DFT results

formula; case; theory; remark; log10 of the ZPE-corrected reverse rate constant in s⁻¹ at 125 °C; log10 of the ZPE-corrected reverse rate constant in s⁻¹ at 400 °C
near-interface Ge dangling bond (back bonds: 2 Ge, 1 O) in Al2O3 on Ge(001); 0.3 Å into the Ge from interface 2, the lower (001) face of Ge against Al2O3, total charge 0, reaction: Ge-H → H in one of that atom's back bonds; HISS + transition-state theory with a kT/h prefactor; "one path at one site in one model; the bonds that change differ from those named; the products have a lower arrangement; not checked against measurements"; 7.5; 9.9
near-interface Ge dangling-bond defect backed by one Ge and two Si at SiO2 on relaxed Si0.5Ge0.5(001); 0.5 Å into the Si0.5Ge0.5 from interface 2, total charge 0, reaction: Ge-H + HF → Ge-F + H2; r²SCAN + transition-state theory with a kT/h prefactor; "one path at one site in one model; the products have a lower arrangement; not checked against measurements"; 0.4; 5.7